Simulation summary

ordered Cs0.25Rb0.25Li0.5I (Imm2) by vdW-DF => energy of mixing from CsLiI2 and RbLiI2 in the Immm structure 2.424 meV/atom